{"formula": "amorphous Ga-Zn-O with Ga:Zn = 5:1", "case": "Ga atom (bonded to 4 O; 2.60 Å from the defect) at interstitial H (charge -1; as a hydroxyl; nearest metals Ga at 2.3 Å, Ga at 2.4 Å, Ga at 2.6 Å, Ga at 2.7 Å and Zn at 3.1 Å)", "xc": "LAK on r²SCAN geometries", "remark": "such values missed their lab check; a learned potential made the glass; metals trap two of the electrons", "⁷¹Ga C_Q [MHz]": -20.8}
{"formula": "amorphous In-Ga oxide (In:Ga = 1:2)", "case": "Ga atom (with a share of the trapped electrons; neighbours O at 1.85, 1.88 and 1.88 Å; nearest metal In at 2.54 Å; 2.83 Å from the defect) at an O vacancy holding one H (charge -1; as H on metal; the missing O was bonded to 3 In and 1 Ga; nearest metals Ga at 1.8 Å, In at 2.2 Å, In at 2.4 Å, In at 2.7 Å and Ga at 2.8 Å)", "xc": "DFT-r2SCAN", "remark": "such values missed their lab check; a learned potential made the glass; metals trap two of the electrons, and in HSE06 such forms are almost never as stable as charge +1; includes a lasting rearrangement of the glass", "⁷¹Ga C_Q [MHz]": -13.3, "asymmetry parameter η of the electric field gradient tensor": 0.71}
{"formula": "amorphous In-Ga-O with In:Ga = 1:5", "case": "Ga atom (bonded to 4 O; to 5 O without the defect; 2.37 Å from the defect) at an O vacancy (charge 0; the missing O was bonded to 3 Ga; nearest metals Ga at 1.5 Å, Ga at 1.8 Å, Ga at 2.4 Å, Ga at 2.9 Å and In at 3.6 Å)", "xc": "LAK on r²SCAN geometries", "remark": "such values missed their lab check; a learned potential made the glass", "⁷¹Ga C_Q [MHz]": 18.2}
{"formula": "a-InGaZnO (In:Ga:Zn = 2:3:1)", "case": "Ga atom (bonded to 5 O at 1.83 to 2.20 Å), defect-free, quenched sample 8", "xc": "DFT-r2SCAN", "remark": "such values missed their lab check; a learned potential made the glass; the sign means little, as η is near 1", "⁷¹Ga C_Q [MHz]": -13.3, "asymmetry parameter η of the electric field gradient tensor": 0.97}
{"formula": "amorphous Ga-Zn-O with Ga:Zn = 2:1", "case": "Ga atom (bonded to 4 O at 1.80 to 1.89 Å) (the lower in coupling of 2 such), defect-free, quenched sample 3", "xc": "HSE06 on r²SCAN geometries", "remark": "such values missed their lab check; a learned potential made the glass", "⁷¹Ga C_Q [MHz]": -17.1}
{"formula": "amorphous form of Ga2O3", "case": "Ga atom (bonded to 5 O; 3.10 Å from the defect) at interstitial H (charge -1; as a hydroxyl; nearest metals Ga at 2.3 Å, Ga at 2.5 Å, Ga at 2.7 Å, Ga at 2.8 Å and Ga at 3.0 Å)", "xc": "LAK on r²SCAN geometries", "remark": "such values missed their lab check; a learned potential made the glass; metals trap two of the electrons; includes a lasting rearrangement of the glass", "⁷¹Ga C_Q [MHz]": -12.0}
{"formula": "amorphous In-Ga-O with In:Ga = 1:1", "case": "Ga atom (bonded to 5 O; 3.98 Å from the defect) at an O vacancy holding one H (charge -1; as H on metal; the missing O was bonded to 2 In and 2 Ga; nearest metals Ga at 1.9 Å, In at 2.1 Å, In at 2.2 Å, Ga at 2.3 Å and Ga at 3.6 Å)", "xc": "HSE06 on r²SCAN geometries", "remark": "such values missed their lab check; a learned potential made the glass; metals trap two of the electrons, and in HSE06 such forms are almost never as stable as charge +1", "⁷¹Ga C_Q [MHz]": 22.1}
{"formula": "amorphous In-Ga-O with In:Ga = 2:1", "case": "Ga atom (bonded to 5 O; 2.98 Å from the defect) at interstitial H (charge -1; as H on metal; nearest metals Ga at 1.6 Å, In at 2.1 Å, Ga at 3.0 Å, Ga at 3.1 Å and Ga at 3.4 Å)", "xc": "LAK on r²SCAN geometries", "remark": "such values missed their lab check; a learned potential made the glass; usually not the lowest form at this charge", "⁷¹Ga C_Q [MHz]": 11.3}
{"formula": "amorphous In-Ga-Zn oxide (In:Ga:Zn = 1:4:1)", "case": "Ga atom (bonded to 4 O and 1 H; to 4 O without the defect; 2.12 Å from the defect) at interstitial H (charge -1; as H on metal; nearest metals Ga at 1.6 Å, Ga at 2.1 Å, In at 3.1 Å, Ga at 3.3 Å and Ga at 3.4 Å)", "xc": "LAK on r²SCAN geometries", "remark": "such values missed their lab check; a learned potential made the glass; usually not the lowest form at this charge; includes a lasting rearrangement of the glass", "⁷¹Ga C_Q [MHz]": 24.4}
{"formula": "amorphous Ga-Zn oxide (Ga:Zn = 1:1)", "case": "Ga atom (bonded to 6 O at 1.92 to 2.27 Å), defect-free, quenched sample 7", "xc": "DFT-r2SCAN", "remark": "such values missed their lab check; a learned potential made the glass", "⁷¹Ga C_Q [MHz]": 13.6, "asymmetry parameter η of the electric field gradient tensor": 0.75}
{"formula": "amorphous Ga-Zn-O with Ga:Zn = 1:2", "case": "Ga atom (with a share of the trapped electrons; neighbours O at 1.88, 1.88 and 1.96 Å; nearest metal Zn at 2.37 Å; 1.71 Å from the defect) at an O vacancy (charge 0; the missing O was bonded to 1 Ga and 3 Zn; nearest metals Zn at 1.4 Å, Ga at 1.7 Å, Zn at 2.5 Å, Zn at 2.7 Å and Zn at 2.8 Å)", "xc": "DFT-r2SCAN", "remark": "such values missed their lab check; a learned potential made the glass; the sign means little, as η is near 1", "⁷¹Ga C_Q [MHz]": -18.8, "asymmetry parameter η of the electric field gradient tensor": 0.97}